| crystal | functional | remark | result |
|---|---|---|---|
| Σ33 (225)[1-10] symmetric tilt grain boundary in CsCl-type RuAl | DFT (r2SCAN) | a lower structure may exist | shortest Al-Al distance 2.58 Å; shortest Al-Ru distance 2.37 Å; shortest Ru-Ru distance 2.51 Å |
| Σ51 (117)[1-10] symmetric tilt grain boundary in fcc Al | DFT (r2SCAN) | - | shortest Al-Al distance 2.68 Å |
| Σ83 (735)[11-2] symmetric tilt grain boundary in CsCl-type IrAl | DFT (r2SCAN) | - | shortest Al-Al distance 2.67 Å; shortest Al-Ir distance 2.35 Å; shortest Ir-Ir distance 2.57 Å |
| Σ5 (210)[001] symmetric tilt grain boundary in CsCl-type NiAl | DFT (r2SCAN) | - | shortest Al-Al distance 2.80 Å; shortest Al-Ni distance 2.37 Å; shortest Ni-Ni distance 2.48 Å |